First-principles data

RPBE gives a two-dimensional structure of Sn2Ge2TeSe3 (remark: doubtful: it includes the strain energy of another functional's geometry) a mixing enthalpy ΔH_mix with respect to SnGeSe2 and SnGeTe2 in the same 2D structure of 19.87 meV/atom.